Computed values

δ′-SrSiO3, Se dopant on an O site (site 3 of 6), substitution level 1/24 by r²SCAN → calculated largest Eg near the Fermi energy 4.670 eV, calculated electronic gap between occupied and empty levels 4.670 eV